CaBiNiTaO6 [Pc], ion: O, by: vacancy, directions: 1 / HSE06 (on a learned potential's structures, which DFT didn't relax again where its forces were small, with any size correction from that potential's own relaxations, and in HSE06's lattice) / migration barrier for O by vacancies along the easiest path, by HSE06 1.09 eV
MgZr2O5 [Cmcm], ion: O, by: vacancy, directions: 1 / HSE06 (on a learned potential's structures, which DFT didn't relax again where its forces were small, with any size correction from that potential's own relaxations, and in HSE06's lattice) (remark: here with no correction for the supercell's size) / migration barrier for O by vacancies along the easiest path, by HSE06 0.54 eV
SrLaPrCo2ThO8 [P4mm], ion: O, by: vacancy, directions: 1 / HSE06 (on a learned potential's structures, which DFT didn't relax again where its forces were small, with any size correction from that potential's own relaxations, and in HSE06's lattice) / migration barrier for O by vacancies along the easiest path, by HSE06 0.25 eV
CuZn2ScO4 [P-3m1], ion: O, by: vacancy, directions: 1 / a search for hops corrected in HSE06 (with a learned potential, which alone relaxed some or all structures) (remark: here with no correction for the supercell's size) / migration barrier for O by vacancies along the easiest path, by HSE06 0.37 eV
MgNiTi2O6 [R3] / a search for hops corrected in HSE06 (with a learned potential, which alone relaxed some or all structures) (remark: here with no correction for the supercell's size) / migration barrier for O by vacancies along the easiest path, by HSE06 0.98 eV
LaAgTa2O7 [Imma], ion: O, by: vacancy, directions: 1 / a search for hops corrected in HSE06 (with a learned potential, which alone relaxed some or all structures) (remark: here with no correction for the supercell's size) / migration barrier for O by vacancies along the easiest path, by HSE06 2.46 eV
orthorhombic lanthanum orthoferrite, ion: O, by: vacancy, directions: 1 / a search for hops corrected in HSE06 (with a learned potential, which alone relaxed some or all structures) (remark: here with no correction for the supercell's size) / migration barrier for O by vacancies along the easiest path, by HSE06 0.43 eV
NaNdMnWO6 [Pc], ion: O, by: vacancy, directions: 1 / HSE06 (on a learned potential's structures, which DFT didn't relax again where its forces were small, with any size correction from that potential's own relaxations, and in HSE06's lattice) (remark: here with no correction for the supercell's size) / migration barrier for O by vacancies along the easiest path, by HSE06 1.19 eV
orthorhombic barium cerium oxide [Pnma], ion: O, by: vacancy, directions: 1 / a search for hops corrected in HSE06 (with a learned potential, which alone relaxed some or all structures) / migration barrier for O by vacancies along the easiest path, by HSE06 0.35 eV
Al3BO6 [Pnma], ion: O, by: vacancy, directions: 1 / a search for hops corrected in HSE06 (with a learned potential, which alone relaxed some or all structures) (remark: here with no correction for the supercell's size) / migration barrier for O by vacancies along the easiest path, by HSE06 1.92 eV
NaBiNiWO6 [P21], ion: O, by: vacancy, directions: 1 / a search for hops corrected in HSE06 (with a learned potential, which alone relaxed some or all structures) (remark: here with no correction for the supercell's size) / migration barrier for O by vacancies along the easiest path, by HSE06 0.78 eV
brannerite-type magnesium metavanadate [C2/m], ion: O, by: vacancy, directions: 1 / a search for hops corrected in HSE06 (with a learned potential, which alone relaxed some or all structures) (remark: here with no correction for the supercell's size) / migration barrier for O by vacancies along the easiest path, by HSE06 1.00 eV
monoclinic zirconium oxide / a search for hops corrected in HSE06 (with a learned potential, which alone relaxed some or all structures) (remark: here with no correction for the supercell's size) / migration barrier for O by vacancies along the easiest path, by HSE06 0.88 eV
Mg6CoO7 [R-3], ion: O, by: vacancy, directions: 1 / HSE06 (on a learned potential's structures, which DFT didn't relax again where its forces were small, with any size correction from that potential's own relaxations, and in HSE06's lattice) (remark: here with no correction for the supercell's size) / migration barrier for O by vacancies along the easiest path, by HSE06 2.12 eV
WMoO6 [P-43m], ion: O, by: vacancy, directions: 1 / HSE06 (on a learned potential's structures, which DFT didn't relax again where its forces were small, with any size correction from that potential's own relaxations, and in HSE06's lattice) / migration barrier for O by vacancies along the easiest path, by HSE06 0.27 eV
La2FeGaO6 [R32], ion: O, by: vacancy, directions: 1 / HSE06 (on a learned potential's structures, which DFT didn't relax again where its forces were small, with any size correction from that potential's own relaxations, and in HSE06's lattice) (remark: here with no correction for the supercell's size) / migration barrier for O by vacancies along the easiest path, by HSE06 0.33 eV